DFT results

Formula, Symmetry, Theory, Remark, Result
ordered Ba0.5Ca0.5PtGa2, "Amm2, no. 38", DFT (r2SCAN), -, mean Bader basin volume V_Bader of Ba 25.8 Å^3; mean Bader basin volume V_Bader of Ca 15.5 Å^3; mean Bader basin volume V_Bader of Pt 26.2 Å^3; mean Bader basin volume V_Bader of Ga 20.4 Å^3
NaCaBrCl2, P21/m, r2SCAN+rVV10, -, mean Bader basin volume V_Bader of Na 10.2 Å^3; mean Bader basin volume V_Bader of Ca 13.7 Å^3; mean Bader basin volume V_Bader of Br 39.5 Å^3; mean Bader basin volume V_Bader of Cl 35.8 Å^3
sodium lead neptunium telluride NaPb2NpTe4, "P2/m, no. 10", r2SCAN+rVV10, -, electron m* (∥ b) 2.1 mₑ; effective electron mass at 5° to the [101] direction 3.4 mₑ; effective electron mass at 6° to the [10−1] direction 32 mₑ
Ta-V-Al compound Ta2V3Al, "R-3m, no. 166", DFT (r2SCAN), -, absorption cross section per unit volume of a small sphere in water from 400 to 700 nm 12 μm²/μm³; absorption cross section per unit volume of a small sphere in water from 700 to 1350 nm 4.4 μm²/μm³
ordered Zr0.75Ti0.25, "P6_3/mmc, no. 194", DFT (r2SCAN), "metallic, and in good metals electrons carry most of the heat", K/μ 2.31; longitudinal sound velocity vL 5.05 km/s; transverse sound velocity 2.65 km/s; Debye-averaged speed of sound 2.96 km/s; Debye temperature 315 K; κ_min 0.73 W/m·K
platinum rhodium oxide PtRhO4, "I4_1md, no. 109", DFT (r2SCAN), -, Pt 5d contribution to N(EF) in states per eV per Pt atom 0.34; Rh 4d contribution to N(EF) in states per eV per Rh atom 0.68; O 2p contribution to N(EF) in states per eV per O atom 0.28
chromium manganese silicide CrMnSi2, "P2_1, no. 4", DFT (r2SCAN), -, Cr 3d orbital occupancy per atom 5.4; mean energy of the filled chromium 3d states measured from the Fermi level -2.12 eV; Mn 3d orbital occupancy per atom 6.0; mean energy of the filled manganese 3d states measured from the Fermi level -2.29 eV; Si 3p orbital occupancy per atom 2.8; mean energy of the filled silicon 3p states measured from the Fermi level -4.42 eV
calcium cobalt rhodium boride Ca2Co3Rh2B4, "Fmmm, no. 69", DFT (r2SCAN), -, Im ε_inter at ħω = 0.5 eV 27; Im ε_inter at ħω = 0.75 eV 28; Im ε_inter at ħω = 1 eV 28; Im ε_inter at ħω = 1.25 eV 28; Im ε_inter at ħω = 1.5 eV 28; Im ε_inter at ħω = 2 eV 19
Rb3Mg2PaSe6, C2/m, r2SCAN+rVV10, -, convex hull distance ΔE_hull 5 meV per atom; atomization energy per atom 3.98 eV per atom; D_calc 4.93 g/cc; formation energy with SOC -1.552 eV per atom
MoPd3, R-3m, DFT (r2SCAN), -, "ħω_p (intraband, unscreened) 6.71 eV; unscreened plasma energy (minimum over polarisation directions) 4.97 eV; lowest plasmon energy ħω_pl 9.15 eV; negative of the ratio of the real to the imaginary part of the permittivity at 633 nm 0.42; solar-weighted absorptance of an optically thick sample 27 %; T_vis of a 10 nm film 13 %"
Cs2VSe3, Cmcm, r2SCAN+rVV10, -, magnetic moment 0.17 μB per atom
ordered Ta0.5Nb0.5Fe2, "F-43m, no. 216", DFT (r2SCAN), -, R(450 nm) 57 %; R(550 nm) 59 %; R(633 nm) 61 %; R(650 nm) 61 %